DFT results

According to HSEsol, perovskite SmScO3 has a polycrystalline shear modulus G of 94.1 GPa, an isotropic Young's modulus of 242 GPa, an orientation-averaged Poisson's ratio of 0.285, an elastic modulus C11 of 332 GPa, an elastic modulus C12 of 129 GPa and an elastic modulus C13 of 141 GPa.
As measured, Tc (P63/mmc) has a shear modulus of 123 GPa (hcp, polycrystal, 298 K), a Young's modulus of 328 GPa (hcp, polycrystal, 78 K) and a Poisson's ratio of 0.31 (hcp). At the BLYP level, hcp Tc shows a polycrystalline shear modulus G of 119 GPa, an isotropic Young's modulus of 309 GPa, an orientation-averaged Poisson's ratio of 0.305, an elastic modulus C11 of 430 GPa, an elastic modulus C12 of 191 GPa and an elastic modulus C13 of 164 GPa.